1. amorphous Zn₀.₅₄Ge₀.₃W₀.₁₆O₁.₆₂: r2SCAN+rVV10 (remark: a learned potential made the glass) density 5.444 g/cm³, Young's modulus 70.0 GPa, mean coordination of the cations 4.43, mean bond length 1.895 Å, formation energy -1.81 eV/atom
2. amorphous Ga15Te85: a learned potential density 5.556 g/cm³, number density 28.13 atoms/nm³, mean coordination 2.607